First-principles data

free-standing 2H-WSe2 monolayer containing Mn_W beside V_Se by HSE06 (remark: a hybrid suits the metal reservoir poorly; a lower bound, as the guest's own compounds aren't counted; not checked against measurements) => formation energy when neutral (W-rich, with Mn from α-Mn) 2.92 eV, formation energy when neutral (Se-rich, with Mn from α-Mn) 1.94 eV